First-principles data

formula	method	remark	result
baddeleyite-type ZrO2(001) with a Pt(111) overlayer	r²SCAN+rVV10	this method failed a lab check: a work of adhesion's change between two substrates	work of separation 1.41 J/m²; work of adhesion (at most twice the metal's surface energy) 1.41 J/m²; contact angle 109 degrees
P4/nmm ThOSe(001) on Fm-3m CaSe(100), fit 2	r²SCAN+rVV10	-	work of separation 0.316 J/m²; shortest distance across 3.40 Å; interface dipole 0.228 eV
LaTe(100) [Fm-3m] on Ru(0001) [P63/mmc]	r²SCAN+rVV10	-	work of separation 2.38 J/m²; shortest distance across 2.74 Å; contact potential -2.31 eV
PrB6(111) [Pm-3m] on GeSe(100) [Pnma]	r²SCAN+rVV10	this method failed a lab check: work of separation	work of separation 0.606 J/m²
NiSi2(111) [Fm-3m] on CoSi2(111) [Fm-3m]	r²SCAN+rVV10	-	work of separation 3.54 J/m²; shortest distance across 2.23 Å; contact potential -0.648 eV
TiIr3(110) [Pm-3m] on Pd(110) [Fm-3m], coincidence cell 3	r²SCAN+rVV10	-	work of separation 5.45 J/m²; shortest distance across 2.68 Å; contact potential -0.119 eV
Pm-3m ScPt(110) on Pmc21 AlGaN2(010) [wurtzite (10-10)]	r²SCAN+rVV10	this method failed a lab check: work of separation	work of separation 2.17 J/m²
TiGe2(010) [Fddd] on CaMg2As2(0001) [P-3m1]	r²SCAN+rVV10	this method failed a lab check: work of separation	work of separation 0.852 J/m²
HfTe5(010) [Cmcm] on Rb2O(111) [Fm-3m]	r²SCAN+rVV10	this method failed a lab check: work of separation	work of separation 0.373 J/m²
Sm(0001) [P63/mmc] on SiS2(100) [Ibam]	r²SCAN+rVV10	this method failed a lab check: work of separation	work of separation 1.77 J/m²
BaNb4O6(001) [P4/mmm] on HoTl(100) [Pm-3m]	r²SCAN+rVV10	-	work of separation 3.02 J/m²; shortest distance across 2.31 Å; contact potential -0.384 eV
RuO2(101) [P42/mnm] on Sr2ZnN2(110) [I4/mmm]	r²SCAN+rVV10	this method failed a lab check: work of separation	work of separation 1.67 J/m²
Ca(111) [Fm-3m] on ScAl3C3(0001) [P63/mmc]	r²SCAN+rVV10	this method failed a lab check: work of separation	work of separation 1.75 J/m²
CaF2(110) with a Sb(0001) overlayer	r²SCAN+rVV10	this method failed a lab check: a work of adhesion's change between two substrates	work of separation 0.270 J/m²; work of adhesion (at most twice the metal's surface energy) 0.266 J/m²; contact angle 96.5 degrees
ZnTe(110) [F-43m] on Bi2Ti4O11(201) [C2/c]	r²SCAN+rVV10	-	work of separation 0.273 J/m²; shortest distance across 1.91 Å; interface dipole -0.767 eV
Fm-3m ZrN(100) on Fm-3m TiN(100), fit 2	r²SCAN+rVV10	-	work of separation 1.25 J/m²; shortest distance across 2.41 Å; contact potential -0.728 eV